Simulation summary

gaseous Ru(C6H6)(cod), name: (benzene)(1,5-cyclooctadiene)ruthenium
functional: ωB97M-V without VV10//ωB97X-D3(BJ)
remark: not checked against measurements
static isotropic electronic polarizability α_iso: 27.4 Å3

beta-Ga2O3 (space group C2/m), Si on Ga's site next to interstitial H, charge 0, on the Ga site with 4 O at 1.84 to 1.87 Å
functional: r²SCAN
atoms-in-molecules (AIM) charge of one gallium atom 3.2 Å from the defect's center: 1.99 e
atoms-in-molecules (AIM) charge of one gallium atom 3.6 Å from the defect's center: 1.99 e
atoms-in-molecules (AIM) charge of one oxygen atom 3.6 Å from the defect's center: -1.31 e
atoms-in-molecules (AIM) charge of one gallium atom 3.7 Å from the defect's center: 1.91 e
atoms-in-molecules (AIM) charge of one gallium atom 3.8 Å from the defect's center: 1.91 e
atoms-in-molecules (AIM) charge of one gallium atom 4.2 Å from the defect's center: 1.99 e

aqueous equilibrium [Ce(H2O)9]⁴⁺ + C4H4O6²⁻ ⇌ [Ce(C4H4O6)(H2O)6]²⁺ + 3 H2O, ligand, in any protonation state: L-tartrate
functional: ωB97M-V/SMD//B3LYP-D4 with no outer waters
remark: this method missed its lab check; the method's mean absolute error on like measurements is 8.1 log units
log K for binding at 25 °C: 24.6
standard reaction Gibbs energy at 25 °C: -140.3 kJ/mol

rhombohedral indium gallium zinc oxide (ZnInGaO4) (space group #160), Be_In center, ordered structure, charge state -1, off-center Be, free-carrier scattering neglected, defect concentration 1 × 10²⁰ cm⁻³, directionally averaged
functional: r2SCAN + T-matrix and Boltzmann transport
remark: this method missed its lab check on dopants that give free carriers; the defect's scattering is probably a little low; the real, disordered material conducts heat much less well
200 K lattice thermal conductivity: 32.9 W/mK
400 K lattice thermal conductivity: 14.9 W/mK
600 K lattice thermal conductivity: 9.83 W/mK

bare β-Si3N4(0001), reaction GaMe3 → GaMe2* + Me* (dissociative adsorption), lateral cell size 1.50 nm²
functional: HSE06-D3(BJ)//r2SCAN+rVV10
calculated E_gap (thin slab, incl. surface states, before reaction): 3.77 eV
E_HOMO (slab, vs. vacuum, before reaction): -6.76 eV
vacuum-referenced LUMO level of the slab prior to the reaction: -2.99 eV
calculated thin-slab E_g including surface states in the adsorbed-product state: 3.69 eV

gas-phase reaction SnMeF3 → SnF3 + Me
functional: a collision-limit estimate on PBE0-D3(BJ)
remark: not checked against measurements
upper limit of log10 k∞ (k∞ in s⁻¹) at 200 °C: -14.0
upper limit of log10 k∞ (k∞ in s⁻¹) at 300 °C: -8.4
upper limit of log10 k∞ (k∞ in s⁻¹) at 400 °C: -4.5

HfO2 (space group P21/c), baddeleyite structure, axes a < b < c, β = 100°, in hydrostatic tension
functional: r²SCAN
remark: past the peak, where the crystal may have given way
d(Hf–O) of the most stretched bond at mean linear strain ε = 3.2%: 2.622 Å

the aqueous reaction HCl + Si2H6 → SiH3Cl + SiH4, undissociated molecules at 1 mol/L in pure water, no explicit solvent
functional: ωB97M-V/SMD//B3LYP-D4
remark: checked against only a few measurements
ΔG of reaction (25 °C): -89.6 kJ/mol
reaction electronic energy: -89.1 kJ/mol